Simulation summary

Formula	System	Functional	Remark	Result
low-density a-InGaZnO4 model with ρ = 5.24 g·cm⁻³	O atom (bonded to 2 In and 1 Ga; 2.53 Å from the defect) at interstitial H (charge -1; as a hydroxyl; nearest metals Ga at 2.4 Å, Zn at 2.5 Å, Ga at 3.1 Å, Ga at 3.6 Å and Zn at 3.6 Å)	LAK on r2SCAN geometries	such values missed their lab check; a learned potential made the glass; it may ionize in a larger cell; metals trap two of the electrons, and in HSE06 such forms are almost never as stable as charge +1; includes a lasting rearrangement of the glass	C_Q(¹⁷O) -4.66 MHz
amorphous In-Ga-Zn oxide (In:Ga:Zn = 1:4:1)	O atom (bonded to 3 Ga; 3.79 Å from the defect) (the 3rd highest in coupling of 3 such) at interstitial H (charge -1; as a hydroxyl; nearest metals Ga at 2.4 Å, In at 2.4 Å, Ga at 2.6 Å, Ga at 2.7 Å and Ga at 3.3 Å)	r²SCAN	such values missed their lab check; a learned potential made the glass; metals trap two of the electrons, and in HSE06 such forms are almost never as stable as charge +1; includes a lasting rearrangement of the glass	C_Q(¹⁷O) 3.72 MHz; η (EFG) 0.33
amorphous indium-gallium oxide (3:1 In:Ga)	O atom (bonded to 2 In and 1 Ga at 1.81 to 2.24 Å), quenched, defect-free, sample ID 2	r²SCAN	such values missed their lab check; a learned potential made the glass	C_Q(¹⁷O) 3.97 MHz; η (EFG) 0.64
amorphous In-Ga-Zn oxide (In:Ga:Zn = 2:1:2)	O atom (bonded to 3 In and 1 Zn; 3.47 Å from the defect) at an O vacancy holding one H (charge -1; as H on metal; the missing O was bonded to 1 In, 1 Ga and 2 Zn; nearest metals Ga at 1.5 Å, In at 1.9 Å, Zn at 2.2 Å, In at 3.0 Å and In at 3.6 Å)	HSE06 on r2SCAN geometries	such values missed their lab check; a learned potential made the glass; metals trap two of the electrons, and in HSE06 such forms are almost never as stable as charge +1	C_Q(¹⁷O) -2.19 MHz
amorphous In-Ga-Zn oxide (In:Ga:Zn = 1:3:2)	O atom (neighbours Ga at 1.89 Å (which has 4 O), Zn at 1.97 Å (4 O), Ga at 2.01 Å (5 O), In at 2.23 Å (5 O); 3.13 Å from the defect) at an O vacancy (charge +2; the missing O was bonded to 2 In and 1 Zn; nearest metals In at 2.2 Å, In at 2.5 Å, Zn at 2.7 Å, Ga at 3.4 Å and Ga at 3.5 Å)	LAK on r2SCAN geometries	such values missed their lab check; a learned potential made the glass; includes a lasting rearrangement of the glass	C_Q(¹⁷O) -1.88 MHz; η (EFG) 0.57
glassy Ga2O3	O atom (bonded to 3 Ga at 1.83 to 1.96 Å), quenched, defect-free, sample ID 1	r²SCAN	such values missed their lab check; a learned potential made the glass	C_Q(¹⁷O) 5.74 MHz; η (EFG) 0.83
amorphous In-Ga-Zn-O (In:Ga:Zn = 2:1:3)	O atom (bonded to 3 In and 1 Zn; 2.86 Å from the defect) at an O vacancy holding two H (charge +2; as one H on metal and a hydroxyl; the missing O was bonded to 1 In and 2 Zn; nearest metals Zn at 1.9 Å, In at 2.2 Å, Zn at 2.4 Å, In at 3.1 Å and Zn at 3.6 Å)	LAK on r2SCAN geometries	such values missed their lab check; a learned potential made the glass	C_Q(¹⁷O) 3.37 MHz
amorphous In-Ga-Zn-O (In:Ga:Zn = 4:2:3)	O atom (bonded to 2 In and 1 Ga; 2.77 Å from the defect) at interstitial H (charge -1; as H on metal; nearest metals Ga at 1.8 Å, In at 1.8 Å, Zn at 2.5 Å, In at 2.8 Å and Ga at 2.8 Å)	LAK on r2SCAN geometries	such values missed their lab check; a learned potential made the glass; usually not the lowest form at this charge	C_Q(¹⁷O) 6.04 MHz